Simulation summary

crystal; symmetry; case; theory; remark; result; measured
hexagonal K1 Sb1 Zn1(11-20); P-6m2, #187; t_film = 9.0 Å; r2SCAN+SOC; -; ionisation energy 3.7 eV; -
trigonal ordered Hf1.5Zr0.5N; P-3m1, #164; neutral Zr interstitial (Zr_i), 36-site supercell, all Δμ = 0 relative to the elemental phases; r2SCAN+SOC; doubtful: it includes the strain energy of another functional's geometry; E_form 6.3 eV; -
tetragonal Ta5 W3; P4/mmm, #123; neutral Ta-site vacancy (V_Ta) (site 1 of 3), 32-atom supercell; r²SCAN; -; DOS near EF (about ±0.4 eV) 0.933 states/eV per atom; -
hexagonal Sn2 Ta1(0001); P6222, #180; t_film = 4.9 Å; optPBE-vdW; -; DOS near EF (about ±0.2 eV) 0.883 states/eV per atom; -
Hf4Ni7PdSn4; P-43m; -; r²SCAN; -; "DOS near EF (about ±0.4 eV) 0.501 states/eV per atom; mixing energy relative to HfPd2Sn and HfNi2Sn in the Fm-3m structure 12.43 meV per atom"; -
orthorhombic Al9 Cr16 Si2; Fmm2, #42; two solute atoms far from each other; HSE06; -; DOS near EF (about ±0.4 eV) 0.456 states/eV per atom; -
orthorhombic Pt1 S2; Pbca, #61; freestanding sheet, 2-layer slab; HSE06; -; ionisation energy 6.0 eV; -
K3NaZn2Sn2; Pm; Ca substituting for K (site 3 of 3), 1 in 12; r²SCAN; -; "cell length a 6.563 Å; b-axis length 5.965 Å; lattice constant c 6.836 Å; average nearest-neighbor distance at the 14-coordinate dopant site 3.764 Å; ΔV_atom/V_atom -2.341 %"; -
GaAs; P42/mnm; (100) surface, 13.8 Å film; HSE06; -; surface energy γ 0.4 J/m2; GaAs (zinc-blende, F-43m): surface energy 0.86 J/m² ((110) face)
NbCo; P2/m; -; PBEsol; -; cell volume per atom 14 A^3/atom; -
monoclinic C2 Ge3 Si3 Sn2; C2, #5; Sn-site Fe (Fe_Sn), sublattice concentration 1/6; LDA; doubtful: it includes the strain energy of another functional's geometry; substitution energy E_sub 0.8 eV; -
rhombohedral Mg1 Sn2; R32, #155; neutral Sn-site vacancy (V_Sn) (next to 6 Mg and 6 Sn), Sn-rich limit, 24-atom supercell; HSE06; doubtful: it includes the strain energy of another functional's geometry; E_form 0.2 eV; -
rhombohedral Al1 Sc1 Te3; R-3, #148; -; CAM-B3LYP; doubtful: it includes the strain energy of another functional's geometry; mixing energy relative to Sc2Te3 and Al2Te3 in the R-3 structure 47.05 meV per atom; -
Ti4NbGa3; I4/mcm; -; PBEsol; -; "polycrystalline shear wave velocity 3.288 km/s; θD from the mean sound velocity 433.6 K"; -
monoclinic Ga1 Rh1 Se3; P21/m, #11; -; rVV10; -; wavenumber of the lowest-lying optical phonon at the Brillouin zone centre (negative if imaginary) 31.17 cm-1; -
MnP-type PtSi; -; Pt-site Li (Li_Pt), sublattice concentration 1/16; r2SCAN+SOC; doubtful: it includes the strain energy of another functional's geometry; substitution energy E_sub 0.9 eV; -
trigonal N4 Nb3 V1; P3m1, #156; neutral N-site vacancy (v_N) (site 3 of 4), 32-site supercell, all Δμ = 0 relative to the elemental phases; SevenNet-0 (machine-learned potential); -; E_form 1.9 eV; -
hexagonal Al3 Co1 Sn2 Y3; P-62m, #189; -; HSE06; -; calculated band-gap energy 0.0 eV; -
orthorhombic ordered InP0.75As0.25; Pmm2, #25; As-site Sb (Sb_As), sublattice concentration 1/4; r²SCAN; -; "calculated largest spacing between adjacent energy levels near the Fermi level 0.639 eV; calculated occupied-unoccupied gap 0.639 eV"; -
rhombohedral C1 Rh1 Ti2; R-3m, #166; C-site N (N_C), sublattice concentration 1/7; PET-OMat-S (machine-learned potential); -; substitution energy E_sub -2.0 eV; -
monoclinic Bi1 In4 La3 O12; Pm, #6; -; PBEsol+D3; doubtful: it includes the strain energy of another functional's geometry; ΔHf -2.4 eV/atom; -
monoclinic Cu1 Ga1 S1 Te1; Cc, #9; -; PBEsol; -; ΔHf -0.4 eV/atom; -
tetragonal Nb1 Pd2 Pt5; I4/mmm, #139; neutral Pt-site vacancy (V_Pt) (next to 4 Nb and 8 Pt), 32-atom supercell; PBEsol; -; DOS near EF (about ±0.4 eV) 0.782 states/eV per atom; -
ordered MoSe1.6Te0.4; -; neutral Se-site vacancy (V_Se) (site 7 of 8) in a sheet, 30-site supercell, all Δμ = 0 relative to the elemental phases; PBEsol; -; E_form 2.8 eV; -
hexagonal Bi1 Sb1 Zn1 Zr6; P-6, #174; -; OFR2; doubtful: it includes the strain energy of another functional's geometry; ΔHf -0.5 eV/atom; -
rhombohedral C1 Cr2(11-20); R-3m, #166; t_film = 4.1 Å; PBEsol; -; DOS near EF (about ±0.2 eV) 1.343 states/eV per atom; -
LiNi2Si; Fm-3m; (110) surface, 5.8 Å film; r2SCAN+rVV10; -; DOS near EF (about ±0.2 eV) 0.498 states/eV per atom; -
FeCo5Al4; P4/mmm; (110) surface, 8.0 Å film; PBEsol; -; total magnetic moment per atom 0.5 Bohr magnetons per atom; -
B5N2PAs2; Cm; neutral B vacancy (site 4 of 5), 30-atom cell, from the pure elements; r2SCAN+rVV10; doubtful: a reported test of magnetic order or of stability may not show what is said of it; E_form 0.6 eV; -
cubic Cl1 Cu6 In1 O8; Fm-3m, #225; neutral Cu-site vacancy (V_Cu), 32-atom supercell; r2SCAN+D3(BJ)-ATM; -; DOS near EF (about ±0.4 eV) 0.419 states/eV per atom; -
trigonal Cu5 Ni1(10-10); P-3m1, #164; t_film = 6.5 Å; r2SCAN+rVV10; -; total magnetic moment per atom 0.1 Bohr magnetons per atom; -
orthorhombic Nb1 O5 V1; Pnma, #62; vanadium-site In (In_V), sublattice concentration 1/4; HSE06; -; substitution energy E_sub 8.7 eV; -